Simulation summary

* Be2Ge3O8 in Pmn21: r²SCAN E_form -2.13 eV/atom
* Er2SiO4Se in Pbcm: r²SCAN E_form -3.32 eV/atom
* Pd6PH2 in Pmma: r²SCAN E_form -0.27 eV/atom
* MoSe2 (molybdenum(IV) selenide) in P63mc: r2SCAN+rVV10 E_form -0.75 eV/atom [measured: MoSe2 (P63/mmc): formation enthalpy -234.4 kJ/mol (298 K, fluorine combustion calorimetry)]
* Sc7Se3S5 in R3m: revTPSS E_form -1.97 eV/atom
* Nd2(XeF2)5(AsF6)6 in C2/m: r2SCAN+rVV10 E_form -2.22 eV/atom
* CaHf2O5 in P21/c, treated as non-magnetic: HSE06 E_form -3.42 eV/atom
* MgAl3B8 in P6/mmm, treated as non-magnetic: r²SCAN E_form -0.13 eV/atom
* CuAu-I Ga0.5Al0.5As: r²SCAN E_form -0.54 eV/atom
* TaVIr6 in Fm-3m: r²SCAN E_form -0.63 eV/atom
* SiNF7 in R3m: HSE06+D3 E_form -2.04 eV/atom
* As2Te3 (arsenic(III) telluride) in P21/c: r2SCAN+rVV10 E_form 0.03 eV/atom [measured: As2Te3 (C2/m): formation enthalpy -9 kcal/mol (298 K)]
* ScNi2B2C (scandium nickel borocarbide) in P4/mmm: r²SCAN E_form -0.10 eV/atom
* Zr3Mo2Ge3 in P63/mcm: r²SCAN E_form -0.64 eV/atom
* Mg6GeSb in P4/nmm: vdW-DF-cx E_form -0.20 eV/atom
* NaGdTi2O6 in Cmcm: r²SCAN E_form -3.29 eV/atom
* Cd2Re2O7 in Fd-3m: r²SCAN E_form -1.55 eV/atom
* Na2Ca2N in R-3m: r²SCAN E_form -0.53 eV/atom
* Sc3Se4 in Cmmm: r2SCAN+rVV10 E_form -1.98 eV/atom
* Rb3Cu5Se5 in C2221: r2SCAN+rVV10 E_form -0.58 eV/atom
* ZnIn2SnAs4 in I-4: r2SCAN+rVV10 E_form -0.30 eV/atom
* Sr3LaGe4O12 in Im-3m: r²SCAN E_form -2.48 eV/atom
* Hf3O2S4 in C2/m: r2SCAN+rVV10 E_form -2.43 eV/atom
* Li7Nb8O24 in P1: r²SCAN E_form -2.73 eV/atom